Within DFT (PBEsol), rhombohedral gallium indium nitride (GaInN₂) (space group R3̄m) (at the lattice parameters of GaScN₂) (remark: doubtful) is found to have an average ε∞ of 8.615.
cubic Li₃BIn (space group Pm3̄m) was studied in MACE-MPA-0 (machine-learned potential), where its polycrystalline P-wave velocity equals 4.114 km s⁻¹, its transverse sound velocity vt of the polycrystalline aggregate equals 2.342 km s⁻¹ and its Debye characteristic temperature from elastic data equals 305.5 K.